Simulation summary

Within PBEsol+DMFT, AuCo2MnN in P4/mmm, no. 123 is found to have a maximum dynamically screened moment of a d shell in the paramagnetic state of 3.537 μB and a largest instantaneous d-shell magnetic moment of 3.705 μB.
InHf5 in P-62m, no. 189 was studied in HSE06 hybrid DFT, where its cell volume per atom equals 22 Å³ per atom.
Within DFT (PBEsol), Hf2Y in R-3m, no. 166 (remark: without LO-TO splitting) is found to have a top zone-centre optical mode of 139 cm⁻¹.
CuAg2SbTe4 in I-42m, no. 121 was studied in DFT (PBEsol), where its elastic constant C33 equals 60.59 GPa, its elastic constant C44 equals 18.17 GPa, its Hill-averaged Poisson ratio equals 0.400, its polycrystalline P-wave velocity equals 3.231 km s⁻¹, its polycrystalline transverse sound velocity equals 1.317 km s⁻¹ and its Θ_D (elastic) equals 142.4 K.
Ir3Ti2Mg in P4/mmm, no. 123 was studied in SevenNet-l3i5 (machine-learned potential), where its lowest optical phonon frequency at Γ (imaginary shown as negative) equals 65.28 cm⁻¹.
Within DFT-LDA, Cu3Au-type InPt3 ((111) in-plane biaxial strain of +1.6%) is found to have a density of states within about 0.2 eV of the Fermi energy of 0.731 states/eV per atom, a mean magnitude of the group velocity on the Fermi surface of 4.019 10⁵ m/s, a strain energy E_s of 8.357 meV per atom and a direction-averaged in-plane stress σ_ip (positive for tension) of 5.336 GPa.
ilmenite-type TiZnO3 was studied in r2SCAN meta-GGA, where its unit-cell parameter a equals 5.071 Å, its c lattice constant equals 13.87 Å, its volumetric mass density equals 5.199 g/cm³, its average nearest-neighbor distance equals 1.900 Å, its d_min(Zn–first shell) equals 2.019 Å and its longest Zn–neighbour distance in the first coordination sphere equals 2.228 Å. In experiments on it, a = 5.079, c = 13.927 Å (ilmenite) and the density is 5.16 g/cm³.
Ga2MnBaGe in P4/mmm, no. 123 ((100) in-plane biaxial strain of +2.4%) was studied in DFT-LDA, where its density of states within about 0.2 eV of the Fermi energy equals 0.465 states/eV per atom.
Within DFT-LDA, Cu4SeO in P-43m, no. 215 (remark: doubtful: the cell and its end members may not have kept one structure) is found to have an E_mix (ref. Cu2O and Cu2Se, both Pn-3m) of -7.035 meV per atom.
Within DFT (PBEsol), Ir2Si in Fm-3m is found to have an elastic constant C44 of 45.02 GPa, a free-carrier plasma energy averaged over all directions of 9.111 eV, a product of resistivity and electron mean free path, averaged over directions of 5.079 10⁻¹⁶ Ω m², a Hill-averaged Poisson ratio of 0.377, a polycrystalline P-wave velocity of 4.900 km s⁻¹ and a polycrystalline transverse sound velocity of 2.181 km s⁻¹.
Within mTASK, AuTi2 in I4/mcm, no. 140 is found to have a density of states within about 0.2 eV of the Fermi energy of 1.179 states/eV per atom.
Pb5SnSi2 in I-4, no. 82 was studied in r2SCAN meta-GGA, where its unit-cell parameter a equals 6.548 Å, its c lattice constant equals 12.96 Å, its volumetric mass density equals 7.240 g/cm³, its average nearest-neighbor distance equals 2.767 Å and its average distance from Si to its 4 nearest neighbors equals 2.706 Å.